Calculated properties

At the r2SCAN level, AgHg2LuSe2S2 (space group Cm, #8) (remark: doubtful) shows a hole effective mass mh* harmonically averaged over directions of 0.964 m0.
According to PBEsol, L12 AlCu3 has a density of states N(E) averaged over approximately EF ± 0.2 eV of 0.298 states/eV per atom and an average vF of 10.78 10⁵ m/s.
According to r2SCAN, Sr3CaAu (space group Pm-3m, #221) has an enthalpy of formation of -0.33 eV/atom.
According to PBEsol, Sc6Se5S (space group P-62m) has a mean atomic volume of 19.4 Å³ per atom.
According to PBE0, Rb2ZnSiTe4 (space group I-42m, #121) has a lowest zone-center optical phonon frequency (negative if imaginary) of 42.58 1/cm.
At the PBEsol level, Nb2IrPt5 (space group I4/mmm) (-3% uniaxial strain along [100], other dimensions held) shows a density of states N(E) averaged over approximately EF ± 0.2 eV of 0.926 states/eV per atom, a strain energy of 22.50 meV per atom and a uniaxial tensile stress (negative in compression) of -16.67 GPa.
At the SCAN level, GaAl2P3 (space group Immm) (remark: doubtful: it includes the strain energy of another functional's geometry) shows an enthalpy of formation of -0.23 eV/atom.
According to PBEsol, K3Ta2SbO9 (space group P-3m1, #164) (remark: without LO-TO splitting) has a highest optical phonon frequency at Γ of 891 1/cm.